Simulation summary

When Zn(Me-amd) adsorbed on Ru(0001) (Me-amd: N,N'-dimethylacetamidinate) is calculated with rev-vdW-DF2 (remark: some starts fell apart, so it may be short-lived), the minimum bond length from adsorbed-species zinc to surface ruthenium is 2.52 Å, the minimum bond length from adsorbed-species nitrogen to surface ruthenium is 2.10 Å, the longest intra-adsorbate C-N bond length is 1.47 Å, the C–C bond length in the adsorbate is 1.51 Å and the internal Zn-N bond length of the adsorbate is 2.26 Å.